DFT results

Formula, Space group, System, Functional, Remark, Result
Lu4Sb3P, Pm-3m, "Hf substituting for Lu (next to 6 Sb), 1 in 16", DFT-LDA, -, calculated energy gap between occupied and unoccupied states 0.000 eV
monoclinic ordered Sc0.5In0.5N, "C2/m, No. 12", -, DFT-LDA, -, lattice parameter a 10.62 Å; b 3.211 Å; unit-cell parameter c 5.525 Å; density ρ 6.708 g/cc; average nearest-neighbour interatomic distance 2.236 Å; angle between the a and c axes of the conventional cell 99.17 deg
hexagonal ordered Ta0.5Nb0.5C, "P-6m2, No. 187", "substitutional S on the C site (next to 3 Nb and 2 Ta), 1 of 16 replaced", revPBE, -, D(E) averaged from about 0.4 eV below to about 0.4 eV above E_F 0.429 states/eV per atom
3C-SiC, "F-43m, No. 216", "neutral C vacancy, 54-atom supercell", DFT (PBE), "doubtful: the moment doesn't fit the electron count, so bands are partly filled on this k-mesh", total spin magnetic moment of the cell 0.664 μ_B; highest spin moment of any atom 0.024 μ_B
monoclinic NbAs2 (100) surface, "C2/m, No. 12", thickness t = 12.3 Å, DFT (PBEsol), doubtful: it includes the strain energy of another functional's geometry, surface energy per unit area 1.6 J/m2
triclinic Pt3Pd5Se8, "P1, No. 1", -, DFT (PBEsol), -, density ρ 9.330 g/cc; average nearest-neighbour interatomic distance 2.430 Å; lattice parameter a 6.706 Å; b 6.710 Å; unit-cell parameter c 6.918 Å; average nearest-neighbor distance around Pd (CN = 4) 2.440 Å
Mg3Sn, Pm-3m, -, WC, -, D(E) averaged from about 0.2 eV below to about 0.2 eV above E_F 0.403 states/eV per atom; mean Fermi velocity ⟨v_F⟩ 9.508 10⁵ m/s
trigonal Ti3CN2 (10-10) surface, "P-3m1, No. 164", thickness t = 10.5 Å, DFT (PBEsol), -, D(E) averaged from about 0.2 eV below to about 0.2 eV above E_F 0.389 states/eV per atom